Q: What does PET-MAD-S 1.6 (machine-learned potential) give for rhombohedral barium zinc fluoride BaZnF₄ (R3̄m)?
A: The energy of formation is -3.21 eV/atom.

Q: What does LDA give for Li3VO4 (Pnma) (remark: doubtful)?
A: The hole mass (harmonic mean over directions) is 4.195 m_e.

Task: estimate the MACE-MPA-0 (machine-learned potential) result for tetragonal zirconium titanium nitride ZrTi₄N₅ (I4/m).
Answer: energy of formation -1.73 eV/atom

Task: estimate the AM05 result for orthorhombic BaPbAsI (Pmm2) (remark: doubtful: it relaxed to a cell whose proportions differ from the given one's by over 8%).
Answer: volume 49.2 Å³/atom

Task: estimate the PBE result for cubic Er-Fe-Sn compound ErFe₄Sn₁₂ (Im3̄).
Answer: energy of formation 0.08 eV/atom

Task: estimate the AM05 result for trigonal titanium tungsten aluminum carbide TiW₃Al₂C₂ (P3̄m1) (P3̄m1 site ordering, fraction of unlike pairs = 0%) (remark: doubtful: it includes the strain energy of another functional's geometry).
Answer: energy of formation -0.21 eV/atom

Q: What does PET-OMAD-S (machine-learned potential) give for L12 Mg₃Sn?
A: The shear modulus (Hill average) is 26.15 GPa, the Young's modulus (Hill average) is 66.99 GPa, the elastic constant C11 is 75.78 GPa, the elastic constant C12 is 38.52 GPa, the elastic constant C44 is 32.83 GPa and the Poisson's ratio (Hill average) is 0.281.

Task: estimate the PBEsol result for trigonal GaAl₅P₃As₃ (P3m1) (under biaxial strain of +2% in the (0001) plane, other dimensions fixed) (remark: doubtful).
Answer: static permittivity 11.9